{"formula": "antiparallel bilayer SnS2 halfway between the AbC AcB and AbC BaC stackings", "case": "bottom-up stacking notation, uppercase anions, clamped-ion calculation with symmetric dual-gate doping and 300 K carriers", "xc": "r2SCAN+rVV10", "remark": "not checked against measurements", "electronic free energy relative to AbC AcB stacking with 3×10¹³ electrons per cm² [meV per unit cell]": 15.03}
{"formula": "antiparallel bilayer SnSe2 halfway between the AbC AcB and AbC BaC stackings", "case": "bottom-up stacking notation, uppercase anions, clamped-ion calculation with symmetric dual-gate doping and 300 K carriers", "xc": "rev-vdW-DF2", "remark": "not checked against measurements", "electronic free energy relative to AbC AcB stacking with 3×10¹³ electrons per cm² [meV per unit cell]": 21.69}
{"formula": "antiparallel bilayer PtS2 halfway between the AbC AcB and AbC BaC stackings", "case": "bottom-up stacking notation, uppercase anions, clamped-ion calculation with symmetric dual-gate doping and 300 K carriers", "xc": "LDA", "remark": "not checked against measurements", "electronic free energy relative to AbC AcB stacking with 3×10¹³ electrons per cm² [meV per unit cell]": 28.57}
{"formula": "antiparallel bilayer HfSe2 halfway between the AbC AcB and AbC BaC stackings", "case": "bottom-up stacking notation, uppercase anions, clamped-ion calculation with symmetric dual-gate doping and 300 K carriers", "xc": "r2SCAN+rVV10", "remark": "not checked against measurements", "electronic free energy relative to AbC AcB stacking with 3×10¹³ electrons per cm² [meV per unit cell]": 12.67}